DFT results

With rigid-ion Morse (force field), we obtain for Mg$_3$NiO$_4$ (space group #221) (+3% [110] uniaxial strain) a highest Γ-point phonon frequency of the simulation cell of 689.5 cm⁻¹, a strain energy of 6.516 meV/atom and a σ$_{uniaxial}$ (tensile > 0) of 7.216 GPa. Calculations on HfVSe$_2$Te$_2$ (space group #10) with rVV10 yield a V/N of 26 Å^3/atom.